Calculated properties

[PW6B95-D3(BJ)//ωB97X-D3(BJ)] the gas-phase reaction Hf(CH3O)(MeCp)2(CH3) + HOSiH2OSiH2OH → Hf(OSiH2OSiH2OH)(CH3O)(MeCp)(CH3) + MeCpH, second reactant: a molecular model of a pair of neighbouring silanols; surface modeled: silica; MeCpH: 1-methylcyclopentadiene (remark: not checked against measurements; a proton relay through the neighboring OH wasn't searched, and can be far lower): ΔH‡(298 K) relative to separated reactants on the singlet surface = 32.3 kJ/mol